Sr3ZnO in Pm-3m, (100) surface | r2SCAN | adsorption energy of intact NH3 (r²SCAN): -0.55 eV
Sr3In3Al2 in Cmcm, (010) surface | r2SCAN | adsorption energy of intact NH3 (r²SCAN): -0.76 eV
LaMgNi2Sn2 in P-3m1, (01-12) surface | r2SCAN | adsorption energy of intact NH3 (r²SCAN): -0.94 eV
intermetallic Zr2CdIn3 in Cmmm, (010) surface plane | r2SCAN | adsorption energy of intact NH3 (r²SCAN): -1.15 eV
Sc5AsS4 in Immm, (010) surface plane | r2SCAN | adsorption energy of intact NH3 (r²SCAN): -0.93 eV
intermetallic Sc3Tl in Pm-3m, (100) surface plane | r2SCAN | adsorption energy of intact NH3 (r²SCAN): -0.95 eV
intermetallic Ba5Zn5In in P-6m2, (0001) surface plane | r2SCAN | adsorption energy of intact NH3 (r²SCAN): -0.58 eV
intermetallic Li15Pb4 in I-43d, (110) surface plane | r2SCAN | adsorption energy of intact NH3 (r²SCAN): -0.80 eV